Computed values

CuAu-ordered GaAs$_{0.5}$P$_{0.5}$ [P$\bar{4}$m2, No. 115], -3% biaxial strain in the (001) plane / PW91 / volume: 21.4 A^3/atom